1. CsKNa2 in P4/mmm, tetragonal: MACE-MPA-0 (machine-learned potential) ΔH_mix relative to CsK3 (P4/mmm) and CsNa3 (P4/mmm) -0.079 meV per atom